Pd₂HoSi (Pnma) by DFT-r2SCAN -> interband ε2 (3 eV) 11, interband ε2 (5 eV) 7.2
Mn$_3$CrTe$_4$ (P-3m1) by DFT-r2SCAN -> interband ε2 (0.5 eV) 1.2, interband ε2 (0.75 eV) 7.2, interband ε2 (1 eV) 10, interband ε2 (1.25 eV) 6.9, interband ε2 (1.5 eV) 8.6, interband ε2 (2 eV) 9.3
Ti$_6$PdN (P-1) by DFT-r2SCAN -> interband ε2 (0.5 eV) 66, interband ε2 (0.75 eV) 50, interband ε2 (1 eV) 44, interband ε2 (1.25 eV) 37, interband ε2 (1.5 eV) 30, interband ε2 (2 eV) 22
SrPtF$_5$ (C2/c) by DFT-r2SCAN -> interband ε2 (3 eV) 0.04, interband ε2 (5 eV) 0.13
Sc5SbSe5 (C2/m) by DFT-r2SCAN -> interband ε2 (0.5 eV) 15, interband ε2 (0.75 eV) 7.4, interband ε2 (1 eV) 3.9, interband ε2 (1.25 eV) 2.3, interband ε2 (1.5 eV) 2.1, interband ε2 (2 eV) 3.4
LaSc$_2$Rh (P4/mmm) by DFT-r2SCAN -> interband ε2 (0.5 eV) 77, interband ε2 (0.75 eV) 59, interband ε2 (1 eV) 32, interband ε2 (1.25 eV) 22, interband ε2 (1.5 eV) 24, interband ε2 (2 eV) 19
Ag$_7$Te$_2$S$_2$ (C2/m) by DFT-r2SCAN -> interband ε2 (0.5 eV) 15, interband ε2 (0.75 eV) 6.9, interband ε2 (1 eV) 6.9, interband ε2 (1.25 eV) 6.0, interband ε2 (1.5 eV) 5.0, interband ε2 (2 eV) 5.6
Y6AgS5 (C2/m) by DFT-r2SCAN -> interband ε2 (0.5 eV) 37, interband ε2 (0.75 eV) 36, interband ε2 (1 eV) 36, interband ε2 (1.25 eV) 34, interband ε2 (1.5 eV) 27, interband ε2 (2 eV) 10